| compound | space group | functional | result |
|---|---|---|---|
| tetragonal SrMgPd2Al | No. 119 | r2SCAN | C_abs/V of a small sphere in water (400–700 nm) 32 μm²/μm³; C_abs/V of a small sphere in water (700–1350 nm) 3.5 μm²/μm³ |
| ZnS | P3m1 | r2SCAN | elastic stiffness constant C11 133 GPa; elastic stiffness constant C12 57.0 GPa; elastic stiffness constant C13 45.2 GPa; elastic stiffness constant C33 146 GPa; elastic stiffness constant C44 30.9 GPa; elastic stiffness constant C14 -10.0 GPa |
| trigonal PbAs4Te7 | No. 164 | r2SCAN+rVV10 | volume 29.0 Å3/atom |
| triclinic Mg2InWO6 | No. 1 | r2SCAN+U | nearest-neighbour W–O distance 1.86 Å; nearest-neighbour Mg–O distance 2.00 Å; nearest-neighbour In–O distance 2.09 Å |
| monoclinic C7H7CuNO6 | No. 15 | r2SCAN+rVV10 | computed band gap Eg 1.59 eV |
| orthorhombic CsTc(O2)2NCl | No. 19 | r2SCAN | E_above_hull 592 meV atom⁻¹; E_coh 3.87 eV per atom; mass density 3.62 g/cm3 |
| tetragonal Y2IrPd3Ge4 | No. 115 | r2SCAN | average volume of yttrium atoms by Bader partitioning 15.7 Å^3; average volume of iridium atoms by Bader partitioning 21.8 Å^3; average volume of palladium atoms by Bader partitioning 20.0 Å^3; average volume of germanium atoms by Bader partitioning 16.8 Å^3 |
| orthorhombic Bi2O2(BO3) | No. 36 | HSE06 | computed E_gap with SO coupling 0.00 eV |
| tetragonal RhPtGaAl | No. 99 | r2SCAN | average volume of rhodium atoms by Bader partitioning 18.8 Å^3; average volume of platinum atoms by Bader partitioning 21.2 Å^3; average volume of gallium atoms by Bader partitioning 10.9 Å^3; average volume of aluminum atoms by Bader partitioning 5.1 Å^3 |
| Y3AsTe2 | P-3m1 | r2SCAN+rVV10 | elastic stiffness constant C11 124 GPa; elastic stiffness constant C12 35.6 GPa; elastic stiffness constant C13 55.6 GPa; elastic stiffness constant C33 102 GPa; elastic stiffness constant C44 59.3 GPa; elastic stiffness constant C14 24.9 GPa |
| Co4AuAl5 | P4/mmm | r2SCAN | magnetic moment 0.00 μ_B/atom |
| monoclinic SrPtSb2 | No. 11 | r2SCAN+rVV10 | Fermi-level DOS including spin-orbit effects 0.30 per eV per atom |
| Bi3V16O32 | P1 | r2SCAN+U | number of 2p electrons per oxygen atom in filled states 4.9; band center ε_2p − E_VBM of occupied O states -4.51 eV |
| tetragonal Y2Pd3CuSn4 | No. 115 | r2SCAN | C_abs/V of a small sphere in water (400–700 nm) 21 μm²/μm³; C_abs/V of a small sphere in water (700–1350 nm) 7.0 μm²/μm³ |
| monoclinic Rb3MnO3 | No. 14 | r2SCAN+U | elastic stiffness constant C46 2.4 GPa |
| pentaerythritol (C5H12O4) | - | HSE06 | computed band gap Eg 6.93 eV |
| monoclinic Sc3PdSi3 | No. 12 | r2SCAN | computed band gap Eg 0.00 eV |
| K4UTa3O12 | Im-3m | r2SCAN+U shifted to the HSE06 gap | direct absorption onset at α = 10 μm⁻¹ 5.09 eV; direct optical absorption coefficient α at λ = 589 nm 0.00 per μm; ideal solar cell efficiency η (thickness L = 0.5 μm, direct absorption) 0.2 % |
| orthorhombic Y8Ru3Pt2 | No. 65 | r2SCAN | Re(ε) at 633 nm 1.9; ε2 at 633 nm 17 |
| monoclinic Tl2Np2O7 | No. 12 | r2SCAN+U | Vzz(Tl) -5.41 ×10²¹ V/m²; quadrupole asymmetry parameter for thallium 0.84 |
| orthorhombic Y5Pd4Ge6 | No. 71 | r2SCAN | smallest germanium–germanium separation d_min 2.51 Å; nearest-neighbour Pd–Ge distance 2.54 Å; nearest-neighbour Y–Ge distance 2.87 Å |
| triclinic V6O7F5 | No. 1 | r2SCAN+U | elastic stiffness constant C44 76.3 GPa; elastic stiffness constant C55 107 GPa; elastic stiffness constant C66 129 GPa; elastic stiffness constant C14 12.5 GPa; elastic stiffness constant C15 -7.3 GPa; elastic stiffness constant C16 -5.9 GPa |
| monoclinic La3Ni4Sn2 | No. 12 | r2SCAN | formation energy per atom -0.50 eV per atom |
| monoclinic Nd2B5 | No. 15 | r2SCAN | plasma frequency 1.98 eV; rms band velocity at the Fermi level 2.79 ×10⁵ m/s; ρλ 38.6 ×10⁻¹⁶ Ω m²; lowest plasma frequency ωp 1.66 eV; Drude plasma energy (maximum over directions) 2.33 eV; ρ × λ (best axis) 28.1 ×10⁻¹⁶ Ω m² |
| La2AgAlSe5 | Cmc21 | HSE06 | computed smallest direct gap 1.95 eV; computed E_gap with SO coupling 1.83 eV |
| Tl3La2PuS6 | C2/m | r2SCAN+rVV10 shifted to the HSE06 gap | computed energy difference ΔE (absorption onset minus band gap) 0.82 eV; direct absorption onset at α = 10 μm⁻¹ 3.76 eV; direct optical absorption coefficient α at λ = 589 nm 0.00 per μm; ideal solar cell efficiency η (thickness L = 0.5 μm, direct absorption) 2.9 % |
| orthorhombic SrIrSi | No. 64 | r2SCAN | average volume of strontium atoms by Bader partitioning 20.4 Å^3; average volume of iridium atoms by Bader partitioning 35.4 Å^3; average volume of silicon atoms by Bader partitioning 17.0 Å^3 |
| tetragonal Ag2MnSiS4 | No. 121 | HSE06 | computed smallest direct gap 2.71 eV |
| rhombohedral tristrontium tungstate | No. 148 | r2SCAN | E(VB) − E(VB−1) 0.00 eV |
| triclinic C22H30MgO10 | No. 2 | HSE06 | computed band gap Eg 4.47 eV |
| Hg2RhV2S6 | C2/m | r2SCAN+rVV10 | Fermi-level DOS including spin-orbit effects 0.33 per eV per atom |
| trigonal AcH2I | No. 164 | r2SCAN+rVV10 shifted to the HSE06 gap | direct absorption onset at α = 1 μm⁻¹ 4.08 eV; computed energy difference ΔE (absorption onset minus band gap) 0.57 eV; direct absorption onset at α = 10 μm⁻¹ 4.26 eV; direct optical absorption coefficient α at λ = 589 nm 0.00 per μm; ideal solar cell efficiency η (thickness L = 0.5 μm, direct absorption) 0.0 % |